According to transition-state theory on RPBE//r²SCAN+rVV10, the reaction O-MoCl4* + MeOH → O-MoCl3(OMe)* + HCl (co-reactant's ligand exchange; following O-H* + MoCl5 → O-MoCl4* + HCl; the grafted Mo is bonded to one O of the surface) on hydroxylated α-cristobalite SiO₂(101) with 4.9 single silanols per nm² (slab model with a 1.63 nm² lateral cell) (remark: r2SCAN+rVV10 missed its lab check on barriers; the products lie above the transition state; the saddle may be that of another motion) has a decadic logarithm of the rate per available site in 1/s, from the gas phase over the barrier, at 1 Torr and 200 °C of -4.9, a decadic logarithm of the rate per available site in 1/s, from the gas phase over the barrier, at 1 Torr and 300 °C of -4.0, a decadic logarithm of the rate per available site in 1/s, from the gas phase over the barrier, at 1 Torr and 400 °C of -3.4 and a common logarithm of the rate constant in s⁻¹ for the adsorbed reactant to cross the barrier at 100 °C of 4.8.
According to PBEsol on HSE06 geometries, the osmium interstitial in elemental silicon-I (charge +1, spin 1/2, about D2d symmetry, nucleus: Si with 4 Si at 2.36 to 2.40 Å and 1 Os at 2.71 Å, 2.71 Å from the atom with the most spin, mean of 4 alike) (remark: sensitive to the k-mesh; the isotropic part lacks core polarization) has an isotropic part of the ²⁹Si hyperfine tensor of 3.72 MHz and an A_dip(²⁹Si) (A∥ = A_iso + 2A_dip) of 0.39 MHz.